Simulation summary

We ran DFT-r2SCAN on Zn₂Sb (No. 12) and found that its mean Bader charge (Zn) is 0.13 e and its mean Bader charge (Sb) is -0.27 e. We ran r2SCAN+rVV10 on C₃H₆O₂ (No. 14) and found that its mean Bader charge (C) is 0.55 e, its mean Bader charge (H) is 0.14 e and its mean Bader charge (O) is -1.25 e.